Calculations on NaTiF4 [Pbcn] with r²SCAN+U yield a density of 3.08 g/cm3 and a decomposition energy (negative if stable) of -24 meV atom⁻¹.
Calculations on Ir₂TaLi [Fm3̄m] (temperature: 300, doping: 20) with scattering in proportion to the density of states in r²SCAN with spin-orbit coupling yield a thermoelectric power for 10²⁰ electrons/cm³ at room temperature assuming a relaxation time inversely proportional to the density of states of -2 μV K⁻¹ and a thermopower at p = 10²⁰ cm⁻³ and T = 300 K with a scattering rate proportional to the density of states of 47 μV K⁻¹.
With r²SCAN, we obtain for CdMgK₂Br₆ [P2₁/m] an electronic part of the relative permittivity at the r²SCAN level of 3.19.
With r²SCAN+U, we obtain for Ni₆SeO₈ [Fm3̄m] a maximum on-site magnetic moment of 1.67 μ_B, a saturation magnetization of 0.00 T and an energetic preference for ferromagnetism over the lowest-lying alternative ordering of -100 meV per magnetic atom.
With PBE, we obtain for β-Cu2HgI4 [I-42m] a net magnetization of 0.00 μB/atom.
With r²SCAN+rVV10, we obtain for Sb₂AsTe₂ [C2/m] a density of 6.25 g/cm3, a decomposition energy (negative if stable) of 33 meV atom⁻¹, an E_coh of 2.79 eV atom⁻¹ and a DOS(EF) of 0.21 per eV per atom.
Calculations on PtBaSb [P6₃/mmc] with r²SCAN+rVV10 yield a mean atomic volume of 29.4 Å³/atom.
With r²SCAN, we obtain for TiLi₃Cl₆ [C2/m] a calculated minimum direct band gap of 0.90 eV.
With r²SCAN+U fit to orders, we obtain for FeHfF6 [Immm] a magnon bandwidth W from a fit to the energies of magnetic configurations of 1 meV, a Curie–Weiss temperature ΘCW from exchange parameters fitted to magnetic orderings of -4 K and a mean-field Néel temperature T_N from energy mapping of 4 K.
With r²SCAN, we obtain for pavonite (Bi₃AgS₅) a density of 6.60 g/cm3, a decomposition energy (negative if stable) of -4 meV atom⁻¹ and an E_coh of 3.10 eV atom⁻¹. Measurements on it find a density of 6.8 g/cm³ (pavonite, synthetic).
Calculations on U₂YS₂ [P3̄m1] with r²SCAN yield a density of 10.08 g/cm3, a decomposition energy (negative if stable) of 257 meV atom⁻¹, an E_coh of 5.54 eV atom⁻¹ and a DOS(EF) of 0.88 per eV per atom.
Calculations on MnPtF6 [Fm-3m] with r²SCAN+U yield a density of 4.71 g/cm3. When MnPtF6 (LiSbF6 type, R-3) is measured, the density is 5.64 g/cm³ (powder).
Calculations on SnMgY [P6₃/mmc] with r²SCAN yield a density of 5.13 g/cm3, an E_coh of 3.60 eV atom⁻¹ and a DOS(EF) of 0.23 per eV per atom.
Calculations on CaBa₂TeO₆ [Fm3̄m] with HSEsol yield a net magnetization of 0.00 μB/atom.
With r²SCAN, we obtain for K3BP2 [C2/c] a ΔHf of -0.53 eV atom⁻¹.
With r²SCAN, we obtain for Hg₂As₃Cl [C2/c] a net magnetization of 0.00 μB/atom.